With LAK on r²SCAN geometries, we obtain for a Ga atom (bonded to 4 O at 1.79 to 1.89 Å) (the lower in coupling of 2 such) in gallium zinc oxide (amorphous, 5 Ga per 1 Zn) (no defects, quench #8) (remark: such values missed their lab check; a learned potential made the glass; the sign means little, as η is near 1) a ⁷¹Ga QCC (C_Q) of -19.7 MHz.
With RPBE, we obtain for a lone Co adatom on the Ag-alloyed Cu(100) surface, with Ag in 25% of top-layer sites (remark: not checked against measurements; the added element's arrangement is assumed) an adatom migration barrier for hopping in the most favourable direction of 0.596 eV.
Calculations on a free-standing (101) film of 8 cation layers cut from non-polar orthorhombic (Pbcn) Hf0.5Zr0.5O2 (indexed on a 4.9 × 5.7 × 5.2 Å cell, Hf and Zr in alternate planes, with 3 H2O taken up on each face per 41 Å² cell) with LDA on r²SCAN+rVV10 geometries (remark: not checked against measurements) yield a relative energy (references: bulk monoclinic P21/c and free H2O, 0 K) of 74.0 meV per cation and an E_rel of the parent crystal (reference: bulk monoclinic P21/c) of 194.4 meV per cation.
Calculations on a Ta interstitial in alpha-Al2O3 (N↑ − N↓ equivalent to 1 μB at q = 0 and 2 μB at q = -1, higher-lying local minimum at q = 0) with HISS (remark: one charge is never the lowest (negative U); the spin is unsure; such values missed their lab check) yield an E_rel (q = 0, from the q = -1 geometry) of 2.24 eV.
Calculations on an O atom (bonded to 4 In at 2.17 to 2.37 Å) in In2O3 (amorphous) (no defects, quench #5) with r²SCAN with semicore states (remark: such values missed their lab check; a learned potential made the glass) yield a NQCC C_Q for ¹⁷O of -2.82 MHz.
Calculations on the reaction O-Cu(dmap)* + H2 → O-CuH* + Hdmap (co-reactant's ligand exchange; following O-H* + Cu(dmap)2 → O-Cu(dmap)* + Hdmap; the grafted Cu is bonded to one O and one OH of the surface; dmap = 1-dimethylamino-2-propoxo) on alpha-cristobalite SiO2 (101) surface, single silanol coverage 4.9 /nm² (periodic surface cell, 1.63 nm²) with transition-state theory on RPBE//r²SCAN+rVV10 (remark: r2SCAN+rVV10 missed its lab check on barriers; the reference surface relaxed to a lower form) yield a log10 r (r in s⁻¹ per free site), from the gas phase at 1 Torr and 100 °C of -11.4, a log10 r (r in s⁻¹ per free site), from the gas phase at 1 Torr and 200 °C of -8.1, a log10 r (r in s⁻¹ per free site), from the gas phase at 1 Torr and 300 °C of -6.0 and a log10 r (r in s⁻¹ per free site), from the gas phase at 1 Torr and 400 °C of -4.5.
With LAK on r²SCAN geometries, we obtain for an O atom (bonded to 2 Ga and 1 Zn; 3.04 Å from the defect) (the lower in coupling of 2 such) at an O vacancy (charge 0; the missing O was bonded to 1 Ga and 3 Zn; nearest metals Zn at 1.5 Å, Ga at 1.6 Å, Zn at 2.0 Å, Zn at 2.7 Å and Zn at 3.5 Å) in amorphous In-Ga-Zn-O (In:Ga:Zn = 1:3:6) (remark: such values missed their lab check; a learned potential made the glass) a NQCC C_Q for ¹⁷O of 5.02 MHz.
Calculations on an ordered monolayer of the carboxylic acid C9H18O2 (R-COOH → RCOO* + ½ H2, R = octyl) on clean Ir(111) (5.24 molecules/nm², 1 per cell) with BEEF-vdW on rev-vdW-DF2 geometries (remark: not checked against measurements) yield a Φ_bare of 5.72 eV.
With HSE06 at r²SCAN's lattice, we obtain for Fe incorporated on the Ga sublattice neighboring Li incorporated on the Ga sublattice in wurtzite GaN (P6_3mc) (charge -2, Cs symmetry, local vibrational mode: the highest of 9, mostly of atoms other than the defect's Li) (remark: may lie within the host's longitudinal optical band) a vibrational frequency in the harmonic approximation of 763 1/cm.
Calculations on MgZnO2 in space group Pmc2₁ doped to 1.3×10²¹ cm⁻³ with Ce on the Mg sublattice (6.25% of sites) (chemically ordered alloy, periodic neutral impurities, r2SCAN lattice of the undoped host, spin-orbit coupling neglected) with HSE06 on r²SCAN geometries (remark: this method missed its lab check) yield a calculated bandgap shift upon doping, measured between the host-like band edges of -0.107 eV.
With RPBE//rev-vdW-DF2, we obtain for the reaction CH3C(CH3)OH* → CH3C(CH3)O* + H* on Pt(111) (remark: not checked against measurements) a Δ_rE for separately adsorbed species of -0.08 eV.
Calculations on the dissociation of Mo(NH2)(CO)4* into Mo(CO)4* and NH2* on Mo/N-terminated β-Mo2N(001) with RPBE//rev-vdW-DF2 (remark: a ligand is bound by another atom than usual; the top lies below the separated reactants or products) yield a reaction barrier measured from the adsorbed reactant of 0.75 eV.
With rev-vdW-DF2//r²SCAN+rVV10, we obtain for the reaction TiCl4 → TiCl3* + Cl* (dissociative adsorption) on adsorbate-free InAs(110) (periodic surface cell, 1.57 nm²) (remark: r2SCAN+rVV10 missed its lab check on barriers) an E_a from the adsorbed state of 0.25 eV, a transition-state energy relative to the separated reactants of -0.55 eV, a reverse activation energy of 0.29 eV and a max(E_j − E_i) over all states i and later states j of the reaction path of 0.25 eV.
Calculations on H2O2 on the hfac-covered Rh(111) surface (1.3 hfac nm⁻²) (1.57 nm² cell, hfac: hexafluoroacetylacetonate) with rev-vdW-DF2 (remark: this method missed its lab check on clean surfaces; an adsorbed state may be short-lived) yield an adsorbate binding energy (negative = attractive) of -1.03 eV.
Calculations on a Ga atom (neighbours O at 1.83, 1.87 and 1.87 Å; H at 1.69 Å; nearest metal Ga at 2.99 Å; 1.69 Å from the defect) at an O vacancy holding one H (charge +1; as H on metal; the missing O was bonded to 3 Ga; nearest metals Ga at 1.7 Å, Ga at 1.9 Å, Ga at 2.8 Å, Ga at 2.9 Å and Ga at 3.2 Å) in Ga2O3 (amorphous) with DFT (r2SCAN) (remark: such values missed their lab check; a learned potential made the glass; the sign means little, as η is near 1) yield a ⁷¹Ga QCC (C_Q) of -10.4 MHz and an EFG asymmetry parameter η of 0.96.
Calculations on wurtzite-structure AlN containing 25 at.% calcium and 25 at.% tin relative to total cations (zero pressure, one Al24Ca12Sn12N48 SQS, single-domain state) with r²SCAN+rVV10 (remark: not checked against measurements) yield a stiffness matrix element C11 of 235 GPa, a stiffness matrix element C12 of 112 GPa, a stiffness matrix element C13 of 100 GPa, a stiffness matrix element C33 of 217 GPa and a stiffness matrix element C44 of 68 GPa.